First-principles data

Q: What does r²SCAN+U give for Cu3NbO4 (space group I23)?
A: The theoretical density is 5.40 g/cm^3 and the decomposition energy ΔE_d (compound minus competing phases) is 98 meV per atom.

Q: What does r2SCAN meta-GGA give for monoclinic TiRu₂Al₅Si (space group C2)?
A: The theoretical density is 5.36 g/cm^3, the atomisation energy per atom is 4.98 eV atom⁻¹ and the DOS(E_F) is 0.445 per eV per atom.

Task: estimate the r2SCAN meta-GGA result for tetragonal Tb₂Pd₂Sn (space group P4/mbm).
Answer: theoretical density 9.84 g/cm^3, decomposition energy ΔE_d (compound minus competing phases) -13 meV per atom and DOS(E_F) 0.50 per eV per atom

Task: estimate the r2SCAN meta-GGA result for orthorhombic Lu₃AlC₃ (space group Pnma).
Answer: theoretical density 9.69 g/cm^3, decomposition energy ΔE_d (compound minus competing phases) 49 meV per atom and atomisation energy per atom 6.14 eV atom⁻¹